{"compound": "a Ge dangling bond (backed by two Ge and one Si) with added Cl near the interface of SiO2 on relaxed Si0.25Ge0.75(001)", "system": "0.5 Å into the Si0.25Ge0.75 from interface 2", "method": "HSE06 hybrid DFT", "remark": "one site in one model; the site was built around H, so may be tight; a lower structure may be missing; not checked against measurements", "passivation reaction energy relative to Cl2 molecules, with the Fermi level at Si0.25Ge0.75 midgap (negative if exothermic) [eV]": -1.97, "defect passivation reaction energy from HCl evolving 1/2 H2, exothermic negative, EF at midgap of Si0.25Ge0.75 [eV]": -0.99}